DFT-r2SCAN run on monoclinic HfO2, S–Cu complex (S(O)–Cu(i)), most stable configuration of each charge state (remark: not checked against measurements) finished: relaxation volume in charge state -1 with the Fermi level at the valence band maximum = 22.1 Å3, defect relaxation volume in charge state -1 at E_F = E_CBM = 21.3 Å3, dE_f/dε_∥ ((001) biaxial strain, tension positive, charge state -1, E_F = E_VBM) = -246 meV/%, formation energy strain slope, uniaxial tension ∥ [100], q = -1, E_F − E_VBM = 0 = -193 meV/%
HSE06 ΔSCF on r2SCAN+rVV10 geometries run on F-terminated amorphous Al2O3 (7.2 F nm⁻²), C atom (bonded to 2 H, C and Ga; one of 2 alike) of intact adsorbed GaEt3, adsorbed at an areal density of 0.90/nm² (remark: its lab check passed, but had no case like this; one small patch, and a learned potential made the glass; the surface is metastable, as it has a lower form; a bond of the surface opens) finished: C 1s binding energy (referenced to the vacuum level of the adsorbate-free surface, calibrated to one measured line) = 289.93 eV
rev-vdW-DF2 run on NH2/H-terminated AlN(10-10) (one NH2 on each surface Al, one H on each surface N), band of the symmetric N-H stretch of NH2 bonded to Al and Hf (one mode per cell) at the reacting site before the step N-H* + N-Hf(NH2)3* → (N)2Hf(NH2)2* + NH3 (earlier: HfCl4 binds at N-H and loses Cl as HCl, then NH3 replaces the grafted group's Cl with NH2, releasing HCl (three times)), simulation cell of 0.9 nm² (remark: not checked against measurements) finished: IR intensity per cell from the dynamic dipole normal to the surface = 2.4 km/mol
optB88-vdW//rev-vdW-DF2 run on Al(CH3CH(CH2)CH3)3 adsorbed on Al/Ni-terminated NiAl(110) precovered with 3.0 (EtCp) per nm², A = 1.64 nm² (remark: the same calculation in rev-vdW-DF2 missed its lab check on clean surfaces) finished: adsorption energy E_ads (negative = bound) = -1.18 eV
binary-encounter-Bethe (BEB) theory on G0W0 levels//ωB97X-D3(BJ) run on gaseous NFCl, name: chlorofluoronitrogen (remark: not checked against measurements) finished: total electron ionization cross section at 100 eV = 5.89 Å², total electron ionization cross section at 200 eV = 5.01 Å², total electron ionization cross section at 500 eV = 3.10 Å², total electron ionization cross section at 1000 eV = 1.92 Å²
LAK on r2SCAN geometries run on amorphous InGaO_x (In/Ga = 1/5), O atom (bonded to 1 In and 2 Ga; 3.82 Å from the defect) at an O vacancy holding one H (charge +1; as H on metal; the missing O was bonded to 1 In and 2 Ga; nearest metals Ga at 1.6 Å, Ga at 2.0 Å, In at 2.5 Å, Ga at 3.3 Å and Ga at 3.6 Å) (remark: such values missed their lab check; a learned potential made the glass) finished: oxygen-17 quadrupolar coupling C_Q = 4.48 MHz
DFT-HSE06 run on Mg adatom on free-standing monolayer 2H-MoSe2 (remark: such values missed their lab check) finished: (+/2+) defect level above the top of the valence band = -0.42 eV, (+/2+) defect level below the bottom of the conduction band = 2.40 eV, CTL (+2/+1) w.r.t. vacuum = -6.14 eV, (0/+) defect level above the top of the valence band = 0.97 eV, (0/+) defect level below the bottom of the conduction band = 1.01 eV, CTL (+1/0) w.r.t. vacuum = -4.75 eV
rev-vdW-DF2 run on reaction NiCp(NO)* → Ni(cyclo[CCHCHCHCH])(NO)* + H* on Ni/Si-terminated NiSi(111) precovered with 5.2 Cl per nm², A = 1.16 nm² (remark: this method missed its lab check on clean surfaces' barriers; the barrier may be too high, as the path starts above the reactants' lowest state; the layer rearranges into a higher form than its reference, and a lower one may exist; the search may have missed a lower arrangement of the layer) finished: transition-state level on the energy profile, with the gas-phase reactant as zero = 0.63 eV, change in apparent activation energy relative to the clean surface, both measured from the gas phase = 1.74 eV
r2SCAN+rVV10 run on ferroelectric orthorhombic ZrO2 (space group Pca21) with 1.56% of the anion sites occupied by N and 1.56% by Cl, zero stress, Zr32O62NCl supercell, single domain, axis 1 ∥ long axis, axis 3 ∥ P (fluorite reference) (remark: not checked against measurements) finished: elastic constant C11 = 369 GPa, elastic constant C22 = 377 GPa, elastic constant C33 = 366 GPa, elastic constant C23 = 123 GPa, elastic constant C13 = 104 GPa, elastic constant C12 = 143 GPa
rev-vdW-DF2 run on RhCl(PF3)2* → RhCl(PF3)* + PF3* on Rh(111) precovered with 5.1 O atoms/nm², A = 1.57 nm² (remark: this method missed its lab check on clean surfaces' barriers; the barrier may be too high, as the path starts above the reactants' lowest state) finished: activation energy (E_a) relative to the adsorbed reactant state = 0.64 eV, transition-state level on the energy profile, with the gas-phase reactant as zero = -2.01 eV, change in apparent activation energy relative to the clean surface, both measured from the gas phase = 1.19 eV
LAK with a full core hole on r2SCAN geometries run on amorphous In-Ga-Zn oxide (In:Ga:Zn = 3:2:1), O atom (neighbours In at 2.06 Å (which has 4 O), In at 2.21 Å (5 O), In at 2.21 Å (6 O), In at 2.37 Å (6 O); 2.76 Å from the defect) at an O vacancy (charge +2; the missing O was bonded to 4 In; nearest metals In at 2.2 Å, In at 2.4 Å, In at 2.5 Å, In at 2.5 Å and In at 3.0 Å) (remark: such values missed their lab check; a learned potential made the glass) finished: shift in the O K-edge absorption threshold with respect to the same atom without the defect = -1.43 eV, defect-induced shift of the same atom's O K-edge absorption centroid = 0.18 eV
HSE06 ΔSCF on r2SCAN+rVV10 geometries run on hydroxylated wurtzite ZnO(0001) with a bridging OH density of 5.6 × 10¹⁴ cm⁻², F atom (bonded to B) of intact adsorbed BF3, adsorbed at an areal density of 0.92/nm² (remark: not checked against measurements; the slab has an unscreened polarization field; a bond of the surface opens) finished: chemical shift ΔE_b of the fluorine 1s binding energy relative to fluorine bonded to boron in BF3 vapour = -5.68 eV
r2SCAN on HSE06 geometries run on 4H-SiC, Rh-on-Si substitution (Rh(Si)), 4H polytype, charge -2, spin 3/2, on the hexagonal site of Si, about C3v symmetry, nucleus: C with 4 Si at 1.86 to 1.91 Å, 4.77 Å from the atom with the most spin, mean of 9 alike (remark: in a test radical the isotropic part was over 25% off the all-electron value) finished: carbon-13 contact hyperfine coupling = 6.92 MHz, b(¹³C) (where A∥ = a + 2b) = 0.78 MHz
DFT-HSE06 run on GaAs, Si–vacancy complex (Si(Ga)–V(Ga)), charge 0, spin 1, about C1 symmetry, nucleus: As with 4 Ga at 2.45 to 2.48 Å, 4.02 Å from the atom with the most spin (remark: the ground state is unsure) finished: C_Q(⁷⁵As) = 15.3 MHz, quadrupolar asymmetry parameter η_Q = 0.48, Voronoi spin population of the atom = 0.046 electrons, s-projected spin magnetization within the atom's PAW sphere = 0.002 electrons, integrated p spin density inside the atomic PAW sphere = 0.026 electrons
r2SCAN on r2SCAN+rVV10 geometries run on a free-standing (111) film of 6 cation layers cut from polar orthorhombic (Pca21) HfO2, polar axis c, 1×2 cell, with 2 × (OH⁻ added on the positive face and H⁺ added on the negative face), doped with 2 Y for Hf and 1 O vacancy per 90 Å² cell, dopants in the outermost cation layer at the polarization's negative face (remark: not checked against measurements; sensitive to the arrangement of H) finished: change in vacuum-level offset upon doping (positive-polarization face minus negative-polarization face) = 0.47 eV
HSE06 on r2SCAN geometries run on amorphous InGaZnO_x (In/Ga/Zn molar ratio 2/1/3), O atom (neighbours Zn at 1.94 Å (which has 4 O), Zn at 2.00 Å (4 O), In at 2.14 Å (5 O), Zn at 2.18 Å (4 O); 2.32 Å from the defect) at an O vacancy holding two H (charge 0; as two H on metals; the missing O was bonded to 3 In and 1 Zn; nearest metals In at 2.0 Å, Zn at 2.3 Å, In at 2.5 Å, In at 2.5 Å and Zn at 2.6 Å) (remark: such values missed their lab check; a learned potential made the glass) finished: oxygen-17 quadrupolar coupling C_Q = 2.26 MHz, η_Q = 0.53
LAK on r2SCAN geometries run on bulk BP (F-43m) in which Ge substitutes for 6.25% of the B (N_Ge = 2.7×10²¹ cm⁻³), without spin-orbit coupling, periodic arrangement of neutral dopant atoms, undoped bulk r2SCAN cell dimensions (remark: not checked against measurements) finished: electron Fermi energy (E_F − E_c) with the donors replaced by host atoms and their electrons compensated by jellium = 0.462 eV
harmonic transition-state theory on RPBE//rev-vdW-DF2 run on reaction Ru(cod)(CO)3* → Ru(cod)(CO)2* + CO* on Ru(0001) precovered with 7.5 NH per nm², 1.59 nm² cell, cod: 1,5-cyclooctadiene (remark: the layer has a lower arrangement that the search missed; may be too fast, as any rise to the separated fragments isn't counted) finished: base-10 logarithm of the reaction probability per incident gas molecule at 300 °C, if not blocked by the layer = -9.7
DFT-r2SCAN run on amorphous InGaZnO4 (cooled at 3 K/ps), O atom (bonded to 4 In; 3.84 Å from the defect) at an O vacancy holding one H (charge +1; as H on metal; the missing O was bonded to 2 In and 2 Zn; nearest metals Zn at 1.9 Å, In at 2.0 Å, Zn at 2.3 Å, In at 2.4 Å and Ga at 3.4 Å) (remark: not checked against measurements; a learned potential made the glass; without the cell's charged background, about 0.2 eV higher per unit of positive charge; with the core hole its sign may differ) finished: ΔE_B(O 1s, initial state) with respect to the pristine-film O average = 0.45 eV, O 1s binding energy shift without final-state effects, relative to the same atom in the absence of the defect = 0.04 eV
RPBE//rev-vdW-DF2 run on the reaction Ta(CH3)3Cl2* → Ta(CH3)3Cl* + Cl* on Al-terminated Al3Ta(110) precovered with 17.9 Ta per nm², 1.4 nm² cell finished: transition-state level on the energy profile, with the gas-phase reactant as zero = -3.37 eV
r2SCAN ΔSCF on r2SCAN+rVV10 geometries run on pristine molybdenum (110) substrate, C atom (bonded to H, 2 C and Ru; one of 4 alike) of intact adsorbed (2,4-dimethylpentadienyl)(ethylcyclopentadienyl)ruthenium, adsorbed at an areal density of 0.89/nm² (remark: its lab check passed, but had no case like this; partly dissociated, with a bond stretched by over 18%; a charge-transfer final state, so the main line may lie higher) finished: C 1s binding energy (referenced to the Fermi level, calibrated to one measured line) = 284.70 eV
TASK on r2SCAN geometries run on InGaZnO4 (R3m) doped with tungsten to 7.7×10²⁰ atoms/cm³ (6.25% of the gallium sites), Ga–Zn layer-segregated crystal, periodically repeated neutral dopant, fixed undoped r2SCAN cell, 3m-symmetric site, no spin–orbit coupling (remark: not checked against measurements; another form is close in energy, and other methods may prefer it) finished: computed mean energy of the majority-spin in-gap impurity band above the valence band maximum = 2.37 eV, computed offset from the valence band maximum to the bottom of the majority-spin in-gap dopant band = 2.36 eV, computed top of the majority-spin in-gap impurity band relative to the VBM = 2.37 eV, degree of filling of the spin-majority impurity band in the forbidden gap = 100 %, W contribution to the majority-spin impurity band in the band gap = 71 %, combined contribution of the sites adjacent to the W dopant to the spin-majority defect band in the gap = 20 %
r2SCAN+rVV10 on rev-vdW-DF2 geometries run on bare Ni(111), ordered monolayer of the thiol C6HF5S (R-SH → RS* + ½ H2, R = pentafluorophenyl), 3.85 molecules per nm², 2 per cell (remark: not checked against measurements; uncertain by about 0.2 μB) finished: ΔM_spin of the FM slab upon adsorption = -0.6 μB per molecule
DFT-r2SCAN run on rutile GeO2, Os-on-Ge substitution (Os(Ge)), N↑ − N↓ equivalent to 3 μB at q = +1 and 2 μB at q = 0 (remark: the spin is unsure) finished: mass-weighted atomic displacement between the relaxed +1 and 0 charge states = 0.91 amu^½ Å, largest atomic displacement between the +1 and 0 charge states = 0.04 Å
r2SCAN ΔSCF on r2SCAN+rVV10 geometries run on bare Cu2O(111), C atom (in CH3AlCl; bonded to 3 H and Al) of reacted AlMe2Cl (split into CH3AlCl (on Cu and O) and CH3O (with O from the slab, with no bond to the surface)), coverage 0.81 per nm² (remark: its lab check passed, but had no case like this; another termination may be more stable; the surface is metastable, as it has a lower form; other products may be lower) finished: C 1s binding energy (referenced to the vacuum level of the adsorbate-free surface, calibrated to one measured line) = 289.04 eV
DFT-r2SCAN run on TiB2 (P6/mmm), Au-on-Ti substitution (Au(Ti)), element-rich limits at μ_i = μ_i(pure element) or where a vacancy formation energy reaches zero, other compounds neglected (remark: not checked against measurements; may not be converged with the cell's size) finished: dissolution energy of Au from bulk Au (Ti-rich) = 7.78 eV, dissolution energy of Au from bulk Au (B-rich) = 4.42 eV
r2SCAN+rVV10 run on β-Si3N4(0001) with 6.0 NH2/nm² and 6.0 NH/nm², band of the Si-N stretch of NH2 bonded to Hf and Si (the higher in wavenumber of 2 such; one mode per cell) at the reacting site before the step N-HfCl2(NH2)* + NH3 → N-HfCl(NH2)2* + HCl (earlier: HfCl4 binds at N-H and loses Cl as HCl, then NH3 replaces the grafted group's Cl with NH2, releasing HCl), simulation cell of 1.5 nm² (remark: not checked against measurements) finished: IR intensity per cell from the dynamic dipole normal to the surface = 65 km/mol
LAK on r2SCAN geometries run on amorphous InGaZnO_x (In/Ga/Zn molar ratio 5/1/3), O atom (bonded to 2 In and 2 Zn; 3.08 Å from the defect) at an O vacancy holding one H (charge -1; as H on metal; the missing O was bonded to 2 In, 1 Ga and 1 Zn; nearest metals Ga at 1.8 Å, In at 2.1 Å, In at 2.2 Å, Zn at 2.2 Å and In at 3.5 Å) (remark: such values missed their lab check; a learned potential made the glass; it may ionize in a larger cell; metals trap two of the electrons, and in HSE06 such forms are almost never as stable as charge +1) finished: oxygen-17 quadrupolar coupling C_Q = 0.72 MHz
r2SCAN+rVV10 run on cluster of 6 Bi atoms on freestanding single-layer MoS2 with one S vacancy per 16 top-layer S sites, minimum-energy configuration found, non-reacted with the surface (remark: this method missed its lab check) finished: cohesive energy per atom of the adsorbed cluster, including its bonding to the surface, vs. free atoms (positive = bound) = 2.36 eV
DFT-r2SCAN run on amorphous InGaO_x (In/Ga = 1/2), O atom (bonded to 2 In and 1 Ga; to 1 In and 2 Ga without the defect; 3.30 Å from the defect) at an O vacancy with two H 3.5 and 4.1 Å away (charge 0; as two H on metals; the missing O was bonded to 1 In and 2 Ga; the metals nearest to the vacant site are Ga at 2.0 Å, In at 2.0 Å, Ga at 2.3 Å, In at 3.0 Å and In at 3.5 Å) (remark: such values missed their lab check; a learned potential made the glass) finished: oxygen-17 quadrupolar coupling C_Q = 5.29 MHz, η_Q = 0.80
HSE06-D3(BJ)//r2SCAN+rVV10 with a ωB97M-V cluster correction run on H-Ge(110) surface with each top Ge atom singly terminated, etch step (*Ge)(*GeH)2Ge(NH2) + HF(g) → (*Ge)(*GeH)GeF(NH2) + *GeH2 (HF breaking the Ge-Ge chain bond), in-plane cell area of 1.36 nm² (remark: r2SCAN+rVV10 missed its lab check on barriers) finished: E_act (adsorbed reactants → TS) = 2.53 eV, transition-state energy relative to the separated reactants = 1.97 eV, reverse barrier height = 1.21 eV
r2SCAN+rVV10 run on Ta3N5 in the amorphous state, reaction Ta-N + H2 → Ta-H + H-N of one molecule with one Ta-N bond, at one 2.2 Å bond picked for a low transition state, with the attacked Ta bonded to 6 N, and the leaving N to 4 Ta at angles of 96°, 98° and 160° to the bond, at the transition state (remark: a learned potential made the glass; the attacked bond doesn't fully break) finished: imag. freq. (rest of host fixed) = 950 1/cm, Ta–N distance (attacked atom to leaving atom) = 2.33 Å, r(Ta_attacked–H_mol) for the molecule's attacking atom = 2.10 Å, d(H_attacking–H_transferred) = 0.94 Å, r(leaving N···transferred H) = 1.42 Å